rutile TiO2 with 1 Ba for Ti and 2 interstitial H in 16 formula units, lowest arrangement found, stress-free, space group P1 by DD-PBE0 on r²SCAN+rVV10 geometries (remark: not checked against measurements; the rutile cell is partly reconstructed; the rutile cell can't hold a distortion that may lower it) => theoretical Eg 3.47 eV
Pca2₁ HfO₂ with 3.12% Sr on cation sites, compensated by vacancies on 1.56% of O sites, (001) film at -2% biaxial strain, one quasi-random Hf31SrO63 cell by HSE06 on r²SCAN+rVV10 geometries (remark: not checked against measurements) => theoretical Eg (counting any defect levels) 5.38 eV
Ba-doped m-HfO₂ (P21/c), 3.12 cat% Ba, with 1.56% compensating O vacancies, stress-free, one quasi-random Hf31BaO63 cell by HSE06 on r²SCAN+rVV10 geometries (remark: not checked against measurements) => theoretical Eg (counting any defect levels) 5.66 eV
lutetium-doped tetragonal Hf₀.₅Zr₀.₅O₂ (space group P42/nmc) with Lu on 18.8% of its cation sites and compensating vacancies on 4.69% of its O sites, stress-free, one quasi-random Hf13Zr13Lu6O61 cell by hybrid DFT (HSE06) (remark: not checked against measurements; the tetragonal cell is distorted, and is tetragonal only on average; nearer to cubic than to tetragonal) => theoretical Eg (counting any defect levels) 5.51 eV
Pca2₁ ZrO₂ with 6.25% Sc on cation sites, compensated by vacancies on 1.56% of O sites, clamped to the polar phase's (111) plane at -1% biaxial strain, in its own lowest orientation, one quasi-random Zr30Sc2O63 cell by HSE06 on r²SCAN+rVV10 geometries (remark: not checked against measurements) => theoretical Eg (counting any defect levels) 4.91 eV
polar orthorhombic (Pca21) HfO2 with Gd on 12.5% of the cation sites and compensating vacancies on 3.12% of the O sites, stress-free, one quasi-random Hf28Gd4O62 cell by HSE06 on r²SCAN+rVV10 geometries (remark: not checked against measurements; 4f levels left out) => theoretical Eg (counting any defect levels) 5.38 eV
rock salt GaN with Sb on 4.17% of the cation sites, stress-free, one quasi-random Ga46Sb2N48 cell by r²SCAN+rVV10 (remark: the same calculation in HSE06 missed its lab check; an electronic state is unsure; a structure has almost no gap, so the k-mesh may be too coarse) => theoretical Eg (counting any defect levels) 0.00 eV
wurtzite MgO with 3 Be for Mg in 16 formula units, one quasi-random cell, stress-free, space group P1 by HSE06 on r²SCAN+rVV10 geometries (remark: not checked against measurements; the wurtzite cell's phonons weren't tested) => theoretical Eg 5.05 eV